1. CuInSn in R-3m: HSE12 (remark: doubtful: it includes the strain energy of another functional's geometry) total-energy difference E − E_F4̄3m 7.07 meV atom⁻¹
2. AlCuGa in No. 129: HSE06 (remark: doubtful: it includes the strain energy of another functional's geometry) total-energy difference E − E_F4̄3m 5.88 meV atom⁻¹
3. ZrAuGa in P63mc: HSE06 (remark: doubtful: it includes the strain energy of another functional's geometry) total-energy difference E − E_F4̄3m -61.03 meV atom⁻¹